Computed values

ordered Mg0.5Zn0.5O [R-3m] by MS2 => theoretical widest gap near the Fermi level 2.384 eV, theoretical gap between filled and empty levels 2.384 eV; vs expt.: Mg0.5Zn0.5O (alloy): band gap 4.5 eV (film)
insoluble anhydrite (CaSO4), (100) face, slab thickness = 7.0 Å by PBE0@PBE => theoretical smallest direct gap 8.313 eV